With r2SCAN+rVV10, we obtain for a full inhibitor layer of aniline (bound by aniline → C6H6N* + ½ H2) on distorted bare cubic TaN(100) surface (1.54 nm² surface unit cell, packing density 3.9 molecules/nm²) (remark: its electronic state is in doubt) a work function of 2.52 eV.